Calculated properties

ordered Mg0.5Hg0.125Cd0.25Zn0.125Sb2 (P1, No. 1) was studied in Boltzmann equation in r²SCAN+rVV10, where its relative coherence contribution to the lattice thermal conductivity at 300 K (BTE, r2SCAN) equals 35.19 %, its lattice thermal conductivity anisotropy ratio κ_max/κ_min at 300 K (BTE, r2SCAN) equals 1.82, its smallest principal value of the lattice thermal conductivity tensor at 300 K from the Boltzmann transport equation with r²SCAN equals 0.31 W m-1 K-1, its mean phonon Γ/ω at 300 K (r2SCAN BTE) equals 3.71 % and its average lattice thermal conductivity at 300 K from the Boltzmann transport equation with r2SCAN equals 0.41 W m-1 K-1.

ZrMg4N4 (P-1, No. 2) was studied in Boltzmann equation in r²SCAN, where its relative coherence contribution to the lattice thermal conductivity at 300 K (BTE, r2SCAN) equals 7.94 %, its lattice thermal conductivity anisotropy ratio κ_max/κ_min at 300 K (BTE, r2SCAN) equals 1.36, its smallest principal value of the lattice thermal conductivity tensor at 300 K from the Boltzmann transport equation with r²SCAN equals 5.93 W m-1 K-1, its mean phonon Γ/ω at 300 K (r2SCAN BTE) equals 2.22 % and its avg. lattice thermal conductivity (LTC) at 300 K with the r2SCAN meta-GGA equals 6.8 W m-1 K-1.

Within Boltzmann equation in r²SCAN, ordered Ba0.5Ca0.5SnTeO6 (P2_1, No. 4) is found to have a relative coherence contribution to the lattice thermal conductivity at 300 K (BTE, r2SCAN) of 9.63 %, a κL,max/κL,min (r2SCAN, 300 K) of 1.6, a minimum over directions of the r2SCAN lattice thermal conductivity (LTC) at 300 K of 3.51 W m-1 K-1, a mode-averaged phonon linewidth normalized by frequency at 300 K with the r2SCAN meta-GGA of 1.5 % and an average lattice thermal conductivity at 300 K from the Boltzmann transport equation with r2SCAN of 4.53 W m-1 K-1.

Within Boltzmann equation in r²SCAN, RhAlO3 (C2/m, No. 12) is found to have a relative coherence contribution to the lattice thermal conductivity at 300 K (BTE, r2SCAN) of 0.30 %, a lattice thermal conductivity anisotropy ratio κ_max/κ_min at 300 K (BTE, r2SCAN) of 2.87, a smallest principal value of the lattice thermal conductivity tensor at 300 K from the Boltzmann transport equation with r²SCAN of 32.23 W m-1 K-1, a mean phonon Γ/ω at 300 K (r2SCAN BTE) of 0.44 % and an average lattice thermal conductivity at 300 K from the Boltzmann transport equation with r2SCAN of 57.11 W m-1 K-1.

pyrite-type NiSe2 was studied in Boltzmann equation in r²SCAN, where its relative coherence contribution to the lattice thermal conductivity at 300 K (BTE, r2SCAN) equals 2.41 % and its mean phonon Γ/ω at 300 K (r2SCAN BTE) equals 0.65 %.

ScSbO4 (P2_12_12, No. 18) was studied in Boltzmann equation in r²SCAN, where its relative coherence contribution to the lattice thermal conductivity at 300 K (BTE, r2SCAN) equals 1.61 %, its lattice thermal conductivity anisotropy ratio κ_max/κ_min at 300 K (BTE, r2SCAN) equals 1.58, its smallest principal value of the lattice thermal conductivity tensor at 300 K from the Boltzmann transport equation with r²SCAN equals 12.81 W m-1 K-1, its mean phonon Γ/ω at 300 K (r2SCAN BTE) equals 0.91 % and its avg. lattice thermal conductivity (LTC) at 300 K with the r2SCAN meta-GGA equals 16.6 W m-1 K-1.

Within Boltzmann equation in r²SCAN, CaGe2O5 (Pbam, No. 55) is found to have a relative coherence contribution to the lattice thermal conductivity at 300 K (BTE, r2SCAN) of 5.80 %, a lattice thermal conductivity anisotropy ratio κ_max/κ_min at 300 K (BTE, r2SCAN) of 1.56, a smallest principal value of the lattice thermal conductivity tensor at 300 K from the Boltzmann transport equation with r²SCAN of 7.68 W m-1 K-1, a mean phonon Γ/ω at 300 K (r2SCAN BTE) of 1.25 % and an average lattice thermal conductivity at 300 K from the Boltzmann transport equation with r2SCAN of 10.38 W m-1 K-1.

Within Boltzmann equation in r²SCAN, B2O3-I is found to have a relative coherence contribution to the lattice thermal conductivity at 300 K (BTE, r2SCAN) of 4.27 %, a lattice thermal conductivity anisotropy ratio κ_max/κ_min at 300 K (BTE, r2SCAN) of 2.16, a smallest principal value of the lattice thermal conductivity tensor at 300 K from the Boltzmann transport equation with r²SCAN of 5.08 W m-1 K-1, a mean phonon Γ/ω at 300 K (r2SCAN BTE) of 1.13 % and an avg. lattice thermal conductivity (LTC) at 300 K with the r2SCAN meta-GGA of 9 W m-1 K-1. Experimentally, B2O3 (amorphous) has a thermal conductivity of 0.58 W/(m K) (300 K).

α-SrCN2 was studied in Boltzmann equation in r²SCAN, where its relative coherence contribution to the lattice thermal conductivity at 300 K (BTE, r2SCAN) equals 4.21 %, its lattice thermal conductivity anisotropy ratio κ_max/κ_min at 300 K (BTE, r2SCAN) equals 1.94, its minimum over directions of the r2SCAN lattice thermal conductivity (LTC) at 300 K equals 3.20 W m-1 K-1, its mean phonon Γ/ω at 300 K (r2SCAN BTE) equals 2.24 % and its average lattice thermal conductivity at 300 K from the Boltzmann transport equation with r2SCAN equals 4.58 W m-1 K-1.

ordered Mg0.75Cd0.25Se (P-43m, No. 215) was studied in Boltzmann equation in r²SCAN+rVV10, where its relative coherence contribution to the lattice thermal conductivity at 300 K (BTE, r2SCAN) equals 1.50 %, its lattice thermal conductivity anisotropy ratio κ_max/κ_min at 300 K (BTE, r2SCAN) equals 1.00, its smallest principal value of the lattice thermal conductivity tensor at 300 K from the Boltzmann transport equation with r²SCAN equals 8.50 W m-1 K-1, its mean relative phonon linewidth at 300 K (dispersion-corrected r2SCAN) equals 0.8 % and its average lattice thermal conductivity at 300 K from the Boltzmann transport equation with r2SCAN equals 8.50 W m-1 K-1.

2H-WTe2 (P63/mmc) was studied in Boltzmann equation in r²SCAN+rVV10, where its relative coherence contribution to the lattice thermal conductivity at 300 K (BTE, r2SCAN) equals 0.15 %, its lattice thermal conductivity anisotropy ratio κ_max/κ_min at 300 K (BTE, r2SCAN) equals 11.08, its smallest principal value of the lattice thermal conductivity tensor at 300 K from the Boltzmann transport equation with r²SCAN equals 2.36 W m-1 K-1, its mean phonon Γ/ω at 300 K (r2SCAN BTE) equals 0.33 % and its average lattice thermal conductivity at 300 K (r2SCAN, dispersion-corrected for layered and chain structures) equals 18.2 W m-1 K-1.

Within Boltzmann equation in r²SCAN, MgCo2O4 (Pnma) is found to have a relative coherence contribution to the lattice thermal conductivity at 300 K (BTE, r2SCAN) of 4.56 %, a lattice thermal conductivity anisotropy ratio κ_max/κ_min at 300 K (BTE, r2SCAN) of 3.85, a smallest principal value of the lattice thermal conductivity tensor at 300 K from the Boltzmann transport equation with r²SCAN of 6.80 W m-1 K-1, a mean phonon Γ/ω at 300 K (r2SCAN BTE) of 1.17 % and an average lattice thermal conductivity at 300 K from the Boltzmann transport equation with r2SCAN of 14.21 W m-1 K-1.